Q: What does optB88-vdW give for Ag3InGa2Te6 (space group C2)?
A: The AgGaTe2–AgInTe2 mixing energy (P-4m2 endmembers as reference) is -0.809 meV atom⁻¹.